Compound, Symmetry, System, Method, Energy per atom referenced to the Cmmm atomic arrangement [meV/atom]
orthorhombic ordered Mg0.25Cd0.75O, Cmmm, Immm ordering, r²SCAN, 0.000